Computed values

the reaction CH2C* + O* → CHC* + OH* on Ru(0001) by harmonic transition-state theory on r²SCAN+rVV10//rev-vdW-DF2 (remark: the same calculation in rev-vdW-DF2 missed its lab check on barriers) → log10 of the forward reaction rate per site in s⁻¹ at unit coverages and 200 °C -6.1, log10 of the forward reaction rate per site in s⁻¹ at unit coverages and 300 °C -2.7, log10 of the forward reaction rate per site in s⁻¹ at unit coverages and 400 °C -0.3, log10 kb (s⁻¹ per site, unit coverages) at 300 °C 2.0
reaction of adsorbed N(CH3)2 with adsorbed NH3 to form adsorbed HN(CH3)2 and NH2 on Mo(110) by harmonic transition-state theory on rev-vdW-DF2 (remark: this method missed its lab check on barriers) → log10 of the forward reaction rate per site in s⁻¹ at unit coverages and 200 °C 5.0, log10 of the forward reaction rate per site in s⁻¹ at unit coverages and 300 °C 6.3, log10 of the forward reaction rate per site in s⁻¹ at unit coverages and 400 °C 7.2, log10 kb (s⁻¹ per site, unit coverages) at 300 °C 6.5